{"compound": "CoBeSi", "space_group": "I4mm", "method": "r²SCAN", "volumetric mass density [g/cc]": 5.47, "ΔE vs. competing phases [meV/atom]": 25, "crystal binding energy relative to isolated atoms [eV atom⁻¹]": 4.72, "DOS(EF) [per eV per atom]": 0.67}
{"compound": "Ba₃Ni₄O₁₂", "space_group": "P6̄m2", "method": "r²SCAN", "volumetric mass density [g/cc]": 5.27, "ΔE vs. competing phases [meV/atom]": 135, "crystal binding energy relative to isolated atoms [eV atom⁻¹]": 4.65, "DOS(EF) [per eV per atom]": 0.46}
{"compound": "CsCuWSe₄", "space_group": "I4̄", "method": "GGA-PBE", "magnetic moment [μB/atom]": 0.00}
{"compound": "EuSiF₆", "space_group": "R3̄", "method": "r²SCAN", "formation energy [eV atom⁻¹]": -3.71}
{"compound": "famatinite-type Cu₃AsSe₄", "method": "HSE", "calculated band gap [eV]": 0.00, "expt.": "band gap 0.88 eV (298 K)"}
{"compound": "Li₃SrMnN₃", "space_group": "R3̄", "method": "r²SCAN", "formation energy [eV atom⁻¹]": -0.76}
{"compound": "K₂NiO₃", "space_group": "Cmcm", "method": "r²SCAN", "magnetic moment [μB/atom]": 0.00}
{"compound": "SbSeI", "space_group": "Pnma", "method": "HSE", "calculated Eg (direct) [eV]": 2.02}
{"compound": "La3MgAlS7", "space_group": "P63", "system": "no spin", "method": "HSE", "calculated band gap [eV]": 3.36}
{"compound": "UMn₂Si₂", "space_group": "I4/mmm", "method": "r²SCAN", "formation energy [eV atom⁻¹]": -0.47}
{"compound": "BaIn₂", "space_group": "P6/mmm", "method": "r²SCAN", "compression modulus [GPa]": 33}
{"compound": "Na₄O(N₃)₂", "space_group": "Cmce", "method": "r²SCAN", "formation energy [eV atom⁻¹]": -0.42}
{"compound": "double perovskite Y₂CoMnO₆", "method": "r²SCAN", "volumetric mass density [g/cc]": 5.92, "ΔE vs. competing phases [meV/atom]": -13, "crystal binding energy relative to isolated atoms [eV atom⁻¹]": 6.18}
{"compound": "K₃Co₃GeO₈", "space_group": "P4̄", "method": "r2SCAN+U", "formation energy [eV atom⁻¹]": -1.53}
{"compound": "CsMnTiBr₆", "space_group": "P3m1", "method": "r2SCAN+U+rVV10", "atomic volume [A^3/atom]": 34.7}
{"compound": "CaSn₂", "space_group": "Cmcm", "method": "r²SCAN", "formation energy [eV atom⁻¹]": -0.43}